When one impact of a neutral 35 eV Ar atom on pristine (100) facet of MgO (incident along the normal, aimed at a point 0.1 Å from the middle of the widest gap between the top atoms, on a line that passes 1.40 Å from O at the top and 1.45 Å from Mg at the top, slab at 0 K, depths below the host's highest atom, negative above it) is calculated with r²SCAN molecular dynamics (remark: the total energy wasn't well conserved; one trajectory, not a mean), the ΔPE at 250.9 fs is 11.47 eV and the ΔPE at 334.2 fs is 9.02 eV.
We ran DD-r²SCAN on the Sn–N complex (Sn<sub>In</sub>–N<sub>O</sub>) in IGZO (InGaZnO<sub>4</sub>) in P2/m, No. 10 (ordered cations, In site: 6 O, ⟨d⟩ = 2.19 Å, O site: 1 Ga + 3 In, ⟨d⟩ = 2.15 Å, M = 1 μB (q = +3) and 2 μB (q = +2), metastable state for q = +2) (remark: it has rearranged away from the named sites; one charge is never the lowest (negative U); the pair isn't bound at some charges) and found that its ΔQ in the one-dimensional configuration coordinate diagram (+3/+2) is 7.26 amu^½ Å and its ΔR<sub>max</sub> between charge states +3 and +2 is 0.62 Å.